First-principles data

Q: What does r²SCAN's bands fitted to HSE06's (with spin-orbit coupling) give for chalcopyrite ZnSnP2 (temperature: 300, bands: hse06, doping: 20)?
A: The band gap of the bands used, in HSE06 with spin-orbit coupling, negative for an overlap is 1.71 eV.

Task: estimate the r2SCAN meta-GGA result for the barium scandium oxide Ba3Sc4O9 (space group R-3, #148).
Answer: magnetic moment 0.00 μB per atom

Task: estimate the r2SCAN meta-GGA result for Hf5Rh2In4 intermetallic (space group Pbam, #55).
Answer: bulk modulus 125 GPa

Q: What does r2SCAN meta-GGA give for the (010) face of fergusonite YNbO4 (space group C2/c, #15)?
A: The surface energy is 0.80 J/m².

Q: What does r2SCAN meta-GGA give for the (321) face of tetragonal Mo5Si3 (space group I4/mcm, #140)?
A: The surface energy is 2.57 J/m².

Task: estimate the an optimally tuned hybrid with spin-orbit coupling result for LiInS2 (space group Pna21).
Answer: calculated band gap 4.01 eV
In experiments on LiInS2 (Pna21), the band gap is 3.59 eV (298 K).

Task: estimate the HSE06+D3 result for NdSb3Te6 (space group P2_1/m, #11).
Answer: density 6.76 g/cm³ and energy above competing phases 44 meV/atom

Task: estimate the HSE06 hybrid DFT result for Ag2HgGeTe3Se (space group Cm).
Answer: calculated band gap 0.52 eV

Q: What does DFT (PBEsol) give for the lanthanum lutetium oxide LaLuO3 (space group Pnma, #62) (temperature: 300)?
A: The lattice thermal conductivity in its best direction at 300 K by the Boltzmann equation in PBEsol is 2.16 W/(m K), the mean lattice thermal conductivity with one isotope of each element at 300 K by the Boltzmann equation in PBEsol is 2.14 W/(m K), the share of the heat-carrying phonons' scattering that is by four-phonon collisions at 300 K by the Boltzmann equation in PBEsol is 24.0 %, the free path beyond which half of the heat is carried at 300 K by the Boltzmann equation in PBEsol is 24.2 nm, the lattice thermal conductivity along a at 300 K by the Boltzmann equation in PBEsol is 2.10 W/(m K) and the lattice thermal conductivity along b at 300 K by the Boltzmann equation in PBEsol is 2.16 W/(m K).

Task: estimate the Boltzmann equation in the hybrid HSE06 result for GeV3O9 (space group P42_12, #90) (temperature: 300).
Answer: mean width of the phonons, as a share of their frequency, at 300 K by the Boltzmann equation in HSE06 1.64 % and share of the lattice thermal conductivity that is tunnelling between modes at 300 K by the Boltzmann equation in HSE06 11.24 %

Task: estimate the r²SCAN with the coupling to phonons result for MgPd5 intermetallic (space group R32, #155).
Answer: Sommerfeld coefficient γ in r2SCAN 26.49 mJ/(mol K²)

Q: What does HSE06 hybrid DFT give for the potassium tin telluride K2SnTe5 (space group I4/mcm, #140) (temperature: 300)?
A: The lattice thermal conductivity in its best direction at 300 K by the Boltzmann equation in HSE06 is 0.88 W/(m K), the mean lattice thermal conductivity with one isotope of each element at 300 K by the Boltzmann equation in HSE06 is 0.50 W/(m K), the share of the heat-carrying phonons' scattering that is by four-phonon collisions at 300 K by the Boltzmann equation in HSE06 is 16.0 %, the free path beyond which half of the heat is carried at 300 K by the Boltzmann equation in HSE06 is 7.1 nm, the lattice thermal conductivity along a at 300 K by the Boltzmann equation in HSE06 is 0.31 W/(m K) and the lattice thermal conductivity along b at 300 K by the Boltzmann equation in HSE06 is 0.31 W/(m K).